Simulation summary

1. tetragonal ZnAgSbO₄ (I4̄, no. 82): v2-sregTM conduction-band effective mass 0.27 mₑ
2. monoclinic SiSn₃O₈ (C2/m, no. 12): HSEsol computed lowest direct bandgap 3.094 eV